isotropic Eliashberg theory in r²SCAN gives SrPtAl3 (space group I4mm) a superconducting temperature by isotropic Eliashberg theory in r2SCAN of 0.1 K.